Simulation summary

compound  symmetry  case  functional  remark  result
cubic AlN  F-43m, #216  under (111)[-1-12] shear, all other stress components relaxed  RPBE  past the first instability in r2SCAN  true shear stress (at 42% shear strain) 30.5 GPa
Ag  Fm-3m  in shear on (111) along [1-10], other stresses relaxed  RPBE  so low a stress is rough, and there may be a later peak  true shear stress (at 1.4% shear strain) 0.21 GPa; true shear stress (at 3.5% shear strain) 0.53 GPa; true shear stress (at 7% shear strain) 0.96 GPa; true shear stress (at 10.5% shear strain) 1.19 GPa; true shear stress (at 12.2% shear strain) 1.22 GPa; true shear stress (at 14% shear strain) 1.22 GPa
cubic NiSi2  Fm-3m, #225  CaF2-type, under pure shear stress on (111) along [11-2]  PBEsol  -  true shear stress (at 21% shear strain) 11.5 GPa; true shear stress (at 24.5% shear strain) 13.8 GPa; true shear stress (at 25.6% shear strain) 14.1 GPa; true shear stress (at 26.2% shear strain) 14.0 GPa; true shear stress (at 27.1% shear strain) 13.6 GPa; true shear stress (at 28% shear strain) 12.8 GPa
Zr  P63/mmc  in shear on (10-10) along [-12-10], other stresses relaxed  RPBE  -  true shear stress (at 8.8% shear strain) 2.32 GPa; true shear stress (at 10.5% shear strain) 1.89 GPa
tetragonal SiO2  P41212, #92  low cristobalite, (001)[010] shear, all other stress components relaxed  r²SCAN  -  true shear stress (at 6.1% shear strain) 4.36 GPa; true shear stress (at 6.6% shear strain) 4.47 GPa
cubic Ni  Fm-3m, #225  under (001)[110] shear, all other stress components relaxed  PBEsol  past the first instability in PBEsol  true shear stress (at 17.5% shear strain) 18.2 GPa; true shear stress (at 21% shear strain) 19.1 GPa; true shear stress (at 24.5% shear strain) 18.9 GPa; true shear stress (at 28% shear strain) 17.8 GPa
InP  F-43m, #216  ordered alloy formed by replacing 1 out of every 8 In atoms with Ge, neutral In7GeP8 supercell, space group F-43m, (111)[11-2] shear, all other stress components relaxed  RPBE  -  true shear stress (at 21% shear strain) 2.94 GPa; true shear stress (at 24.5% shear strain) 3.20 GPa; true shear stress (at 28% shear strain) 3.42 GPa; true shear stress (at 31.5% shear strain) 3.59 GPa; true shear stress (at 35% shear strain) 3.67 GPa; true shear stress (at 38.5% shear strain) 3.64 GPa
cubic NaCl  Fm-3m, #225  under (111)[11-2] shear, all other stress components relaxed  PBEsol  -  true shear stress (at 1.4% shear strain) 0.24 GPa; true shear stress (at 3.5% shear strain) 0.61 GPa; true shear stress (at 7% shear strain) 1.22 GPa; true shear stress (at 10.5% shear strain) 1.82 GPa; true shear stress (at 14% shear strain) 2.39 GPa; true shear stress (at 17.5% shear strain) 2.91 GPa
GaN  F-43m  in shear on (111) along [1-10], other stresses relaxed  RPBE  -  true shear stress (at 1.4% shear strain) 1.04 GPa; true shear stress (at 3.5% shear strain) 2.57 GPa; true shear stress (at 7% shear strain) 5.03 GPa; true shear stress (at 10.5% shear strain) 7.28 GPa; true shear stress (at 14% shear strain) 9.27 GPa; true shear stress (at 17.5% shear strain) 11.0 GPa
Rh  Fm-3m  in shear on (001) along [110], other stresses relaxed  RPBE  -  true shear stress (at 1.4% shear strain) 2.45 GPa; true shear stress (at 3.5% shear strain) 6.05 GPa; true shear stress (at 7% shear strain) 11.6 GPa; true shear stress (at 10.5% shear strain) 16.1 GPa
CuBe  Pm-3m  in shear on (110) along [1-11], other stresses relaxed  PBEsol  -  true shear stress (at 1.4% shear strain) 0.67 GPa; true shear stress (at 3.5% shear strain) 1.56 GPa; true shear stress (at 7% shear strain) 2.87 GPa; true shear stress (at 10.5% shear strain) 3.86 GPa; true shear stress (at 14% shear strain) 4.23 GPa; true shear stress (at 17.5% shear strain) 4.77 GPa
cubic Al3Sc  Pm-3m, #221  L1₂, sheared along [001] on (110), normal and other shear stresses relaxed  PBEsol  past the first instability in r2SCAN  true shear stress (at 24.5% shear strain) 14.6 GPa; true shear stress (at 28% shear strain) 15.9 GPa; true shear stress (at 31.5% shear strain) 16.8 GPa; true shear stress (at 35% shear strain) 17.4 GPa; true shear stress (at 36.8% shear strain) 17.5 GPa; true shear stress (at 37.6% shear strain) 17.5 GPa